ScRh<sub>2</sub>In (No. 225) by MACE-MPA-0 (machine-learned potential) (remark: without LO-TO splitting) → ω<sub>max</sub>(Γ) 204 1/cm
Ti<sub>2</sub>SnC (No. 160), fixed Ti<sub>2</sub>GaC cell by HSE06 hybrid DFT (remark: without LO-TO splitting) → ω<sub>max</sub>(Γ) 690 1/cm
SrMgAsBr (No. 129) by optB88-vdW (remark: without LO-TO splitting) → ω<sub>max</sub>(Γ) 279 1/cm
ordered Mg<sub>0.2</sub>Cd<sub>0.8</sub>S (No. 160), (11-20) biaxial strain, ε = -3.6% by HSE06 hybrid DFT (remark: without LO-TO splitting) → ω<sub>max</sub>(Γ) 388 1/cm
Sn5Si2C (P3m1), at 2 GPa by GFN1-xTB (tight binding) (remark: without LO-TO splitting) → ω<sub>max</sub>(Γ) 810 1/cm
Zr<sub>2</sub>Ir<sub>3</sub>Cd<sub>2</sub> (No. 166), -1.2% [1-100] uniaxial strain by GGA-PBEsol (remark: without LO-TO splitting) → ω<sub>max</sub>(Γ) 207 1/cm
SnSi3Ge6 (Cm), at 4 GPa by r2SCAN meta-GGA (remark: without LO-TO splitting) → ω<sub>max</sub>(Γ) 423 1/cm
ordered Pb<sub>2</sub>PI<sub>0.5</sub>Br<sub>0.5</sub> (No. 10), fixed Ba<sub>4</sub>P<sub>2</sub>IBr cell by PBEsol+SOC (remark: without LO-TO splitting) → ω<sub>max</sub>(Γ) 165 1/cm
GeGa2O4 (Ama2), -1% biaxial strain in the (010) plane by r2SCAN meta-GGA (remark: without LO-TO splitting) → ω<sub>max</sub>(Γ) 871 1/cm
ordered Hf<sub>0.5</sub>Zr<sub>0.5</sub>S<sub>1.5</sub>Se<sub>0.5</sub> (No. 8) by r2SCAN+D3(BJ) (remark: without LO-TO splitting) → ω<sub>max</sub>(Γ) 319 1/cm
Ti<sub>2</sub>TaAl<sub>5</sub> (No. 139) by PET-OMAD-S (machine-learned potential) (remark: without LO-TO splitting) → ω<sub>max</sub>(Γ) 334 1/cm
TaIr (No. 63) by MACE-MPA-0 (machine-learned potential) (remark: without LO-TO splitting) → ω<sub>max</sub>(Γ) 134 1/cm
Zn6Se2Te3S (C2) by GGA-PBEsol (remark: without LO-TO splitting) → ω<sub>max</sub>(Γ) 203 1/cm
ordered In<sub>0.5</sub>Ga<sub>0.25</sub>Al<sub>0.25</sub>P (No. 115) by GGA-PBEsol (remark: without LO-TO splitting) → ω<sub>max</sub>(Γ) 422 1/cm
YCo2P2 (I4/mmm), -0.8% biaxial strain in the (100) plane by HSE06 hybrid DFT (remark: without LO-TO splitting) → ω<sub>max</sub>(Γ) 422 1/cm
KLuO<sub>2</sub> (No. 194), under +4.5% shear between [1-100] and [11-20] by GGA-PBEsol (remark: without LO-TO splitting) → ω<sub>max</sub>(Γ) 500 1/cm
La<sub>3</sub>GaO (No. 123) by HSE06 hybrid DFT (remark: without LO-TO splitting) → ω<sub>max</sub>(Γ) 334 1/cm
hexagonal K<sub>3</sub>Bi (No. 194) by PET-OMAD-S (machine-learned potential) (remark: without LO-TO splitting) → ω<sub>max</sub>(Γ) 123 1/cm
CaLaZr2O6 (R32) by GGA-PBEsol (remark: without LO-TO splitting) → ω<sub>max</sub>(Γ) 687 1/cm
Ga<sub>2</sub>AlPSb<sub>2</sub> (No. 156) by HSE06 hybrid DFT (remark: without LO-TO splitting) → ω<sub>max</sub>(Γ) 357 1/cm
D022 NbNi<sub>3</sub>, -1% [001] uniaxial strain by PET-OMat-S (machine-learned potential) (remark: without LO-TO splitting) → ω<sub>max</sub>(Γ) 243 1/cm
epsilon-TiO, (10-10) biaxial strain, ε<sub>∥</sub> = -2.4%, ε<sub>⊥</sub> = 0 by HSE06 hybrid DFT (remark: without LO-TO splitting) → ω<sub>max</sub>(Γ) 646 1/cm
La4N2S3 (C2/c) by GGA-PBEsol (remark: without LO-TO splitting) → ω<sub>max</sub>(Γ) 537 1/cm
ordered Hf<sub>0.5</sub>Zr<sub>0.5</sub>O<sub>2</sub> (No. 115), at p = 2.5 GPa by GGA-PBEsol (remark: without LO-TO splitting) → ω<sub>max</sub>(Γ) 664 1/cm